Simulation summary

crystal; symmetry; system; functional; result
Nb₂CoNi₂Si₄; P3m1; -; hybrid DFT (HSE06); DOS near E_F (about ±0.2 eV) 0.294 states/eV per atom
Sc₃InO; Pm3̄m; +1% uniaxial strain along [111]; OFR2; "DOS near E_F (about ±0.2 eV) 0.668 states/eV per atom; energy relative to the unstrained structure 0.849 meV/atom; axial stress under uniaxial loading (tensile positive) 1.700 GPa"
HfFe₅; F4̄3m; +1% biaxial strain in the (001) plane; DFT (LDA); "DOS near E_F (about ±0.2 eV) 1.170 states/eV per atom; degree of spin polarisation around E_F -29.54 %; largest local magnetic moment (spin contribution) 2.702 μ_B; magnetocrystalline anisotropy energy (positive for an easy axis) -0.011 meV/atom; magnetocrystalline anisotropy energy per unit volume (positive values favor an easy axis) -0.141 MJ/m³; orbital part of the moment on the most strongly magnetic element 0.067 μ_B"
TaPtSe4; P2/m; -; MS1; DOS near E_F (about ±0.2 eV) 0.525 states/eV per atom
Au₄Si; P4/nmm; -; DFT (r2SCAN); DOS near E_F (about ±0.2 eV) 0.335 states/eV per atom
Ta3Cu5; P4/mmm; -; DFT-PBEsol; DOS near E_F (about ±0.2 eV) 0.794 states/eV per atom
YbCo₂Ga₂; I4/mmm; -; mBEEF; DOS near E_F (about ±0.2 eV) 0.415 states/eV per atom
Sr4Sn3Si; Pmm2; +1.5% uniaxial strain along [001]; DFT (r2SCAN); "DOS near E_F (about ±0.2 eV) 0.362 states/eV per atom; energy relative to the unstrained structure 1.476 meV/atom; axial stress under uniaxial loading (tensile positive) 0.919 GPa"
delta-Ni₅Ga₃; -; -; DFT (r2SCAN); DOS near E_F (about ±0.2 eV) 0.473 states/eV per atom
Ni₂InCuSn₄; P3̄m1; on the lattice of Ni2PdCuSn4; DFT (r2SCAN); "DOS near E_F (about ±0.2 eV) 0.369 states/eV per atom; Hill shear modulus 49.19 GPa; isotropic Young's modulus in the Voigt–Reuss–Hill (VRH) scheme 131.4 GPa; stiffness matrix element C11 199.8 GPa; stiffness matrix element C12 118.0 GPa; stiffness matrix element C13 96.46 GPa"
Zr₅NbSi₄; P4/m; -; DFT (r2SCAN); DOS near E_F (about ±0.2 eV) 0.596 states/eV per atom
HfZr₂Ag; P4/mmm; -; AM05; "DOS near E_F (about ±0.2 eV) 0.836 states/eV per atom; mean Fermi speed 2.765 10⁵ m/s"
ZrTaW₂C₄; C2/m; at 4.5 GPa; AM05; DOS near E_F (about ±0.2 eV) 0.240 states/eV per atom
Fe₅PtCoNi₃; P4mm; -; optB88-vdW; "DOS near E_F (about ±0.2 eV) 0.838 states/eV per atom; degree of spin polarisation around E_F -48.70 %; largest local magnetic moment (spin contribution) 2.645 μ_B"
Ru₂Pt₇; P3̄1m; -; r²SCAN+rVV10; DOS near E_F (about ±0.2 eV) 1.400 states/eV per atom
KOsOBr₄; C2/m; -0.8% uniaxial strain along [001]; r²SCAN+D3(BJ); "DOS near E_F (about ±0.2 eV) 0.852 states/eV per atom; energy relative to the unstrained structure 0.221 meV/atom; axial stress under uniaxial loading (tensile positive) -0.263 GPa"
titanium(II) sulfide; P6̄m2; at 4 GPa; DFT (r2SCAN); "DOS near E_F (about ±0.2 eV) 0.155 states/eV per atom; mean Fermi speed 2.532 10⁵ m/s"
Ni₂In; Cmcm; +3% uniaxial strain along [100], other dimensions held; DFT (LDA); DOS near E_F (about ±0.2 eV) 0.742 states/eV per atom
L12 ZrIr₃; Pm3̄m; -; hybrid DFT (HSE06); "DOS near E_F (about ±0.2 eV) 0.429 states/eV per atom; mean Fermi speed 7.141 10⁵ m/s"
RhCu₂Al₄; Cmmm; -; DFT-PBEsol; DOS near E_F (about ±0.2 eV) 0.243 states/eV per atom
Sc₅PSe₄; I4/m; at 8 GPa; DFT (r2SCAN); DOS near E_F (about ±0.2 eV) 0.452 states/eV per atom
HfRh; P4/mmm; -; DFT (LDA); "DOS near E_F (about ±0.2 eV) 0.939 states/eV per atom; mean Fermi speed 5.132 10⁵ m/s"
Ru7Ag; Fmm2; on the lattice of Co7Ag; DFT-PBEsol; DOS near E_F (about ±0.2 eV) 0.815 states/eV per atom
Ca2MgNi4In3; P-4m2; -; DFT (r2SCAN); DOS near E_F (about ±0.2 eV) 0.582 states/eV per atom